Computed values

CoSbTe (space group P2_1/c)
functional: DFT (r2SCAN)
ΔE_f: -0.18 eV per atom

SrZn5 (space group P6/mmm)
functional: DFT (r2SCAN)
ΔE_f: -0.23 eV per atom

BiAsTeSeS (space group R3m)
functional: rev-vdW-DF2
ΔE_f: -0.17 eV per atom

CrB4 (chromium tetraboride) (space group Immm)
functional: DFT (r2SCAN)
ΔE_f: -0.26 eV per atom

TaVO4 (space group I4_1md)
functional: r2SCAN+U
ΔE_f: -2.94 eV per atom

SrTa2Si4O14 (space group Cm)
functional: DFT (r2SCAN)
ΔE_f: -3.11 eV per atom

DyCu4In3O8 (space group R-3m)
functional: r2SCAN+U
ΔE_f: -1.72 eV per atom

SrNd2B15H2 (space group P4/mmm)
functional: DFT (r2SCAN)
ΔE_f: -0.53 eV per atom